Crystal & Space group & Functional & Result \\
\hline
monoclinic Rh1 S3 Ti1 & P2$_{1}$/c & r2SCAN+rVV10 & net magnetization 0.00 Bohr magnetons per atom \\
orthorhombic Hg3 Te4 Tl2 & Pmc2$_{1}$ & r2SCAN+rVV10 & mass density 8.69 g cm⁻³; decomposition energy (negative if stable) 41 meV per atom; E$_{coh}$ per atom 2.08 eV/atom \\